[GGA-PBEsol] Mg2BiPO6 (Cmcm), S substituting for O (4-fold site), 1 in 24: calculated widest band gap in the vicinity of the Fermi level = 2.742 eV, calculated HOMO-LUMO energy gap ΔE_HL = 2.742 eV